Within DFT (r2SCAN), BaCa4Zn (P4/mmm) is found to have a V/N of 39.5 A^3/atom.

Within r2SCAN+rVV10, Rb3LaSm2Te6 (C2/m) is found to have a V/N of 38.8 A^3/atom.